Computed values

gallium(III) arsenide (F4̄3m, no. 216), Au_Ga at the As core of the 30° Shockley partial dislocation, Burgers vector 1/6⟨112⟩, line along ⟨110⟩, glide plane (111), core structure: glide set, with its core atoms paired along the line, one defect per 16.0 Å of line by r²SCAN -> nearest-neighbour distance of Au in the bulk, charge state -1 2.49 Å, Löwdin charge of Au in the bulk, charge state -1 0.67 e, Hirshfeld magnetic moment of Au in the bulk in charge state -1 0.20 μ_B